Simulation summary

| compound | symmetry | theory | remark | result |
|---|---|---|---|---|
| Sr2RuGa2 | C2/m | r2SCAN | - | elastic stiffness C46 -0.2 GPa |
| C7H5F2NO | P21 | r²SCAN+rVV10 | - | elastic stiffness C46 3.3 GPa |
| K4ZnAs2 | R-3m | r²SCAN+rVV10 | - | elastic stiffness C11 32.0 GPa; elastic stiffness C12 10.7 GPa; elastic stiffness C13 7.8 GPa; elastic stiffness C33 44.2 GPa; elastic stiffness C44 4.2 GPa; elastic stiffness C14 -0.2 GPa |
| BaMnNiP2 | I-4m2 | r2SCAN | - | elastic stiffness C11 135 GPa; elastic stiffness C12 21.9 GPa; elastic stiffness C13 49.4 GPa; elastic stiffness C33 101 GPa; elastic stiffness C44 39.8 GPa; elastic stiffness C66 39.4 GPa |
| LuInO3 | Pnma | r2SCAN | - | elastic stiffness C11 352 GPa; elastic stiffness C12 140 GPa; elastic stiffness C13 129 GPa; elastic stiffness C22 169 GPa; elastic stiffness C23 123 GPa; elastic stiffness C33 280 GPa |
| MnV2S4 | C2/m | r2SCAN | - | elastic stiffness C46 -3.8 GPa |
| Ni9GaSi2 | P4/mmm | r2SCAN | - | elastic stiffness C11 336 GPa; elastic stiffness C12 172 GPa; elastic stiffness C13 172 GPa; elastic stiffness C33 336 GPa; elastic stiffness C44 138 GPa; elastic stiffness C66 139 GPa |
| La6AgIn5 | Cmmm | r2SCAN | elastically unstable | elastic stiffness C44 33.5 GPa; elastic stiffness C55 35.5 GPa; elastic stiffness C66 -1.9 GPa |
| Ti3VSe6 | R-3 | r2SCAN | - | elastic stiffness C11 123 GPa; elastic stiffness C12 27.1 GPa; elastic stiffness C13 31.6 GPa; elastic stiffness C33 90.1 GPa; elastic stiffness C44 49.3 GPa; elastic stiffness C14 -1.5 GPa |
| Cu5Cr2O10 | P-1 | r²SCAN+U | - | elastic stiffness C44 41.4 GPa; elastic stiffness C55 32.2 GPa; elastic stiffness C66 43.5 GPa; elastic stiffness C14 -2.8 GPa; elastic stiffness C15 24.9 GPa; elastic stiffness C16 22.5 GPa |
| ZnHfN2 | I-42d | r2SCAN | - | elastic stiffness C11 186 GPa; elastic stiffness C12 130 GPa; elastic stiffness C13 135 GPa; elastic stiffness C33 224 GPa; elastic stiffness C44 75.3 GPa; elastic stiffness C66 70.5 GPa |
| BaPdZn3 | Cmcm | r2SCAN | - | elastic stiffness C44 19.1 GPa; elastic stiffness C55 23.1 GPa; elastic stiffness C66 32.6 GPa |
| Bi2O3 | R-3c | r2SCAN | elastically unstable | elastic stiffness C11 93.5 GPa; elastic stiffness C12 112 GPa; elastic stiffness C13 28.9 GPa; elastic stiffness C33 90.9 GPa; elastic stiffness C44 24.6 GPa; elastic stiffness C14 9.2 GPa |
| C4H8N2O3 | P21 | r²SCAN+rVV10 | - | elastic stiffness C46 1.2 GPa |
| cesium trivanadate (CsV3O8) | P21/m | r2SCAN | - | elastic stiffness C46 -0.5 GPa |
| Y5Co2Te2 | Cmcm | r²SCAN+rVV10 | - | elastic stiffness C11 118 GPa; elastic stiffness C12 46.3 GPa; elastic stiffness C13 33.1 GPa; elastic stiffness C22 100 GPa; elastic stiffness C23 44.6 GPa; elastic stiffness C33 127 GPa |